Computed values

[LAK on r²SCAN geometries] amorphous Ga-Zn oxide (Ga:Zn = 5:1), O atom (bonded to 2 Ga and 1 Zn; 3.24 Å from the defect) at an O vacancy with one H 2.8 Å away (charge -1; as H on metal; the missing O was bonded to 3 Ga; the metals nearest to the vacant site are Ga at 1.5 Å, Ga at 1.6 Å, Ga at 2.3 Å, Ga at 2.9 Å and Ga at 3.1 Å) (remark: such values missed their lab check; a learned potential made the glass; metals trap two of the electrons): oxygen-17 quadrupolar coupling C_Q = 4.39 MHz
[optB88-vdW//rev-vdW-DF2] HCOOH* → COOH* + H* on Ru(10-15) precovered with 1.2 dmpd nm⁻², 1.69 nm² cell, dmpd: 2,4-dimethylpentadienyl (remark: the same calculation in rev-vdW-DF2 missed its lab check on clean surfaces' barriers; the clean surface was searched harder than the layer; the clean surface's cell may differ in width; the clean surface's value is doubtful): ETS(covered) − ETS(clean), both relative to the gas phase = 0.17 eV
[HISS] O vacancy decorated with 2 H atoms near the (001) interface of monoclinic HfO2 on amorphous SiO2, 0.7 Å inside the m-HfO2 layer, measured from interface 1 (remark: one site in one model; a metastable level in HSE06; the passivant doesn't stay bonded at the defect; a nearby site is lower; a lower state of another sort isn't counted; its depth differs with its charge; the same calculation in HSE06 missed its lab check): thermodynamic transition level ε(+4/+3) referenced to the valence band maximum of monoclinic HfO2 = 3.85 eV
[PBEsol with a finer k-mesh on r²SCAN+rVV10 geometries] short-circuited W(110)/Hf0.5Zr0.5O2(001)/W(110) capacitor with a polar Pca2_1 film, 8 cation planes thick, ordered alloy, bcc W strained to fit the film, abrupt single-domain model, polarization counted from cubic fluorite, with Nb in place of all the outermost cations and 1/2 O added for each outermost cation at its top interface, at the top electrode (remark: the same calculation in r2SCAN+rVV10 missed its lab check; includes any change in the interface's bonding): ΔφBn on switching P from pointing toward the electrode to pointing away from it = 0.08 eV
[r2SCAN meta-GGA] Mo diffusion along the coincidence-site-lattice interface between Rh(111) and O-terminated α-quartz SiO2(0001), lattices matched 13:4 by surface cells, in-plane rotation 13.9°, SiO2 lattice strained to fit by -1.5% and -1.5% (remark: this method missed its lab check; an idealized interface): relative stability of substitutional Mo (energy above the lowest-energy Mo state there) = 0.00 eV, relative stability of the Mo_Rh–V_Rh pair (energy above the most stable Mo state there) = 0.43 eV
[r2SCAN meta-GGA] aluminum vacancy near the Al2O3/Al0.25Ga0.75N(0001) interface, 0.8 Å into Al0.25Ga0.75N from interface 1, Ga-face Al0.25Ga0.75N (0001) / Al2O3, mixed 3 N, 1 O coordination (remark: one site in one model; the same calculation in HSE06 missed its lab check): effective correlation energy U for defect charge q = -2 = 0.56 eV
[r²SCAN+rVV10] α-cristobalite SiO2(101) with 4.9 single silanols per nm², etch step (*NH)(*O)2SiF + H2O(g) → (*O)2SiF(OH)···*NH2 (H2O adding across the Si-N back bond; NH in place of one of the site's O neighbours), 1.63 nm² cell: ΔZPE of activation from the adsorbed state = -0.09 eV, ZPE correction to ETS (referenced to separated reactants) = 0.01 eV, zero-point correction to the adsorption energy before reaction = 0.1 eV, reaction ZPE change, ΔZPE_rxn (product minus separated reactants) = 0.17 eV
[r²SCAN+rVV10] (Zn, Nb) co-doped SrZrO3 perovskite (1 Zn and 2 Nb on Zr sites per 8 f.u.), lowest-energy configuration found, relaxed to zero stress, space group P-1 (remark: not checked against measurements): average length of the bonds to strontium = 2.686 Å, shortest nearest-neighbour bond length at Sr sites = 2.513 Å, effective number of neighbours coordinating strontium = 8.4, maximum strontium offset with respect to its site in the ideal structure = 0.26 Å, average length of the bonds to zinc = 2.110 Å, shortest nearest-neighbour bond length at Zn sites = 2.037 Å
[ωB97M-V//ωB97X-D3(BJ)] the gas-phase dissociative electron attachment e⁻ + CoCp(vtms) → CoCp⁻ + SiMe3(vinyl), vtms: vinyltrimethylsilane (remark: not checked against measurements; a structure keeps a stray imaginary mode): thermodynamic threshold energy at 0 K = 1.21 eV
[r²SCAN on r²SCAN+rVV10 geometries] bare Ge(100) p(2×2) surface with tilted dimers, Si atom (in Cl5Si2; bonded to 2 Cl and Si, and to Ge of the surface) of reacted Si2Cl6 (split into Cl5Si2 (on Ge) and Cl (on Ge)), adsorbed at a surface density of 0.78 × 10¹⁴ per cm² (remark: other products may be lower): Si Bader charge (ground state) = 1.55 e, Bader atomic charge q(Si) in the core-hole final state, hole charge counted = 0.58 e, Bader electrons gained by the adsorbate upon core-hole creation (overestimates the charge transfer) = 0.65
[r2SCAN meta-GGA] hexagonal La2O3 (P-3m1), Si on La's site next to Y on La's site, charge +1, C1 but nearly Cs symmetry: average Si–O bond length over 4 bonds to the defect Si = 1.657 Å, net spin magnetic moment = 0 Bohr magnetons
[PBEsol ΔSCF on HSE06 geometries] Al2SiO5/GaN(0001) stack, Ga atom (bonded to 1 F at 1.84 Å and 3 N at 1.92 to 1.94 Å; bonded to the added F; 1.0 Å into the GaN from the interface at the Ga face (0001) of GaN) at a Ga dangling bond (backed by three N) with added F (charge 0; 0.2 Å into the GaN from the interface at the Ga face (0001) of GaN) in a stack (remark: atoms' shifts narrowly missed their lab check; one small model of the interface): Ga 2p XPS peak shift towards higher binding energy from the mean peak position inside defect-free GaN = 0.47 eV, Ga 2p binding energy shift due to initial-state effects, relative to the line averaged over the GaN interior before the defect is introduced = 0.13 eV, final-state contribution to the Ga 2p binding-energy shift relative to the mean line inside defect-free GaN = 0.34 eV
[PBE0-D4//rev-vdW-DF2] gaseous Hf2(thd)2(OiPr)6 in the saturated vapor over solid Hf2(thd)2(OiPr)6, ordered model of a disordered molecular crystal, space group P-1, Z = 1 (primitive cell) (remark: the same calculation in rev-vdW-DF2 missed its lab check on differences between like compounds; melting and decomposition are ignored; this method overstates metal-organics' vapor pressures, on average over tenfold; a very soft mode may overstate the entropy and pressure): gas-phase mole fraction at the 1 Torr saturation temperature = 0.92
[ωB97M-V//ωB97X-D3(BJ)] unimolecular decomposition [ZnH(NiPr2)]⁺ → ZnH + [NiPr2]⁺ (rearranged) in the gas phase (remark: not checked against measurements): dissociation energy at 0 K = 0.47 eV
[DD-PBE0 on HSE06 geometries] gallium nitride (GaN), As–Mn defect pair (As_N–Mn_Ga), charge +2, spin 1, about C3v symmetry, nucleus: Mn with 3 N at 1.80 to 1.81 Å and 1 As at 2.23 Å, part of the defect and with the most spin (remark: not checked against measurements): CQ(⁵⁵Mn) = 5.43 MHz
[r²SCAN ΔSCF on r²SCAN+rVV10 geometries] 0.5 ML O(3-fold hollow)/Mo(110)-(2×1), surface O atom (bonded to 3 Mo, and to In of the adsorbate; 0.1 Å above the adsorbate-free surface's top heavy atom; one of 2 alike) beside the adsorbed product of the step InMe3 → InMe2* + Me*, adsorbed at a surface density of 0.89 × 10¹⁴ per cm² (remark: its lab check passed, but had no case like this; the product may have lower forms): BE(O 1s) relative to the Fermi edge with single-line experimental calibration = 530.54 eV
[r2SCAN meta-GGA] zinc-blende SiC (3C, F-43m) containing 7.6×10²⁰ Se atoms/cm³ in place of 1.56% of the C atoms, neutral dopants in a periodic supercell, undoped r2SCAN lattice parameters (remark: not checked against measurements): average linear lattice strain if the cell were allowed to relax = 0.333 %, solute lattice expansion coefficient (linear strain per solute number density) = 4.40 Å^3, calculated ΔEg from dopant-induced strain only = 0.006 eV
[optB88-vdW//rev-vdW-DF2] the reaction Si2Cl6* → SiCl2SiCl3* + Cl* on Si-terminated tetragonal MoSi2(112) precovered with 4.8 Br per nm², 1.24 nm² cell (remark: the same calculation in rev-vdW-DF2 missed its lab check on clean surfaces' barriers; the surface itself rearranges; the layer rearranges into a higher form than its reference, and a lower one may exist; the saddle is mainly another motion than the bond's breaking; the clean surface's value is doubtful): ETS(covered) − ETS(clean), both relative to the gas phase = 1.47 eV
[ωB97M-V/SMD//B3LYP-D4] aqueous Al-Sb scission with OH⁻ as the etching species (AlCl2(H2O)-SbH2 cluster for AlSb), explicit solvation by 3 extra waters, 1 molar etchant, hydrolytic mechanism (remark: this method missed its lab check; includes the metal's uptake of water; the metal may hold too few waters): Gibbs energy change ΔG for forming the prereaction complex from the separated reactants at 25 °C = -80.4 kJ mol⁻¹, relative Gibbs free energy of TS1 vs. separated reactants (Al–Sb cleavage, 25 °C) = -59.1 kJ mol⁻¹, ΔG(INT) vs. separated reactants, bond cleaved and no new non-water ligand on the metal, 25 °C = -78.6 kJ mol⁻¹, Gibbs energy ΔG of transition state 2 (transfer of hydrogen) relative to the infinitely separated reactants at 25 °C = -71.4 kJ mol⁻¹, relative free energy of the product complex (PC) at 25 °C, with the sum of the isolated reactants set to zero = -152.4 kJ mol⁻¹
[HISS] O interstitial near the SiO2–Si(001) interface, 0.4 Å deep in the Si from interface 1, bonds to 2 Si at charge +2 vs. 2 Si at charge -2 (remark: one site in one model; includes a wider rearrangement of the stack; its rebonding leaves an atom further out short of a bond; the defect moves or rebonds away from this site; the same calculation in HSE06 missed its lab check): effective correlation energy U for defect charge q = -1 = -2.10 eV
[binary-encounter-Bethe (BEB) theory on G0W0 levels//ωB97X-D3(BJ)] gaseous Si2HCl5, name: pentachlorodisilane (remark: this method missed its lab check): peak electron-impact TICS = 22.6 Å²
[ωB97M-V/SMD//B3LYP-D4] wet-etch step in which aqueous H2O2 breaks the Sn-O bond of the SnO cluster model Sn(OH)-OSnOH while keeping its own O-O bond, 3 additional explicit H₂O, etchant at 1 mol L⁻¹, path starting with binding of the new group at the metal center (remark: this method missed its lab check; in ωB97M-V/SMD it lies below a neighboring minimum, so is no barrier from that side; includes the metal's uptake of water; the metal may hold too few waters; forms with a further bridge, which can be much lower, were left out): relative Gibbs energy of TS2 (Sn-O formation and H transfer, 25 °C, separated reactants = 0) = -71.2 kJ mol⁻¹
[r²SCAN+rVV10//rev-vdW-DF2] CH3O* on Rh(111) at an acac precoverage of 1.3 nm⁻², 1.57 nm² cell, acac: acetylacetonate (remark: the same calculation in rev-vdW-DF2 missed its lab check on clean surfaces; the slab's lower magnetic state isn't used; the clean surface's cell may differ in width): change in adsorption energy relative to the clean surface (positive = weaker binding) = -0.02 eV
[HSE06 ΔSCF on r²SCAN+rVV10 geometries] bare AlN(10-10), C atom (bonded to 3 H and C; one of 3 alike) of intact adsorbed GaEt3, coverage 1.08 per nm² (remark: its lab check passed, but had no case like this; at best metastable, as a reacted form is lower): EB(C 1s) (adsorbate-free surface E_vac = 0, calibrated to one experimental line) = 290.14 eV
[HSE06 hybrid DFT] nitrogen vacancy near the Si3N4/GaN(1-100) interface, 1.6 Å from interface 2 on the GaN side, site with 4 Ga neighbors (remark: one site in one model): net spin moment, q = -1 = 0.00 Bohr magnetons, nearest Ga–Ga spacing across the vacancy for q = -1 = 2.66 Å
[DLPNO-CCSD(T)/CBS//B3LYP-D4 plus ωB97M-V/SMD solvation] acid-hydrolytic breaking of the Si-H bond of Si(SiH3)2F-H by H3O⁺ in water, a cluster representing silicon, 3 added explicit waters, c(etchant) = 1 mol/L, along the associative path (remark: this method missed its lab check; probably too high, as the hydronium must stay beside the bond): Gibbs energy change ΔG for forming the prereaction complex from the separated reactants at 25 °C = 40.7 kJ mol⁻¹, Gibbs free energy of the intermediate (adduct) relative to the separated reactants at 25 °C = 69.8 kJ mol⁻¹, ΔG‡ of TS2 measured from the separated reactants at 25 °C (Si–H scission and 2 H transfers) = 120.0 kJ mol⁻¹, relative free energy of the product complex (PC) at 25 °C, with the sum of the isolated reactants set to zero = -31.3 kJ mol⁻¹
[B2GP-PLYP-D3(BJ)//ωB97X-D3(BJ)] the gas-phase dissociative ionization e⁻ + Zr(OMe)4(OMe2) → Zr(OMe)3(OMe2) + OCH3⁺ (rearranged) + 2 e⁻ (remark: not checked against measurements): thermodynamic threshold energy at 0 K = 12.10 eV
[RPBE//rev-vdW-DF2] cleavage of HCOOH* into CHOH* and O* on the (111) face of iridium predosed with 2.5 Me-amd per square nanometre, 1.61 nm² cell, Me-amd: N,N'-dimethylacetamidinate (remark: it binds differently on the clean surface; the clean surface's cell may differ in width): ETS(covered) − ETS(clean), both relative to the gas phase = 0.31 eV
[r2SCAN meta-GGA] InGaZnO4 (P2/m), Hf on In's site next to a vacancy of Ga, with its cations ordered, on the In site with 6 O neighbours at a mean 2.19 Å, net spin 1 μB at charge -1 and 0 μB at charge -2 (remark: this method missed its lab check): (−1/−2) CTL above the VBM = 0.68 eV, (−1/−2) CTL below the CBM = 1.11 eV
[r²SCAN+rVV10] glassy As2Se3, reaction As-Se + HF → As-F + H-Se of one molecule with one As-Se bond, attack at the As of one AsSe3 unit, 2.4 Å bond taken as typical, leaving Se shared by 2 As with a bridging angle of 106° (remark: this method missed its lab check on reaction energies; a learned potential made the glass): net reaction energy E_rxn (reference: molecule in vacuum and empty glass matrix, negative values favorable) = 0.38 eV
[r2SCAN meta-GGA] β-silicon nitride (No. 176), O–vacancy defect pair (O_N–V_N), 3-fold Si-coordinated N site (mean distance 1.73 Å) and 3-fold Si-coordinated N site (mean distance 1.74 Å), total magnetic moment 0 μB for q = +2 and 1 μB for q = +1, metastable configuration for q = +2 (remark: one charge is never the lowest (negative U); the pair isn't bound at some charges; such energies were too low in their lab check): vertical transition energy for radiative electron capture, initial charge state +2 = 2.32 eV, vertical excitation energy from the VBM to the defect level, initial charge state +2 = 2.67 eV
[r2SCAN meta-GGA] non-crystalline In–Ga–Zn oxide with [In]:[Ga]:[Zn] = 1:1:2, O atom (bonded to 2 Ga and 1 Zn at 1.89 to 1.93 Å), melt-quench model no. 8, without defects (remark: such values missed their lab check; a learned potential made the glass): oxygen-17 quadrupolar coupling C_Q = 3.41 MHz, electric field gradient asymmetry parameter = 0.66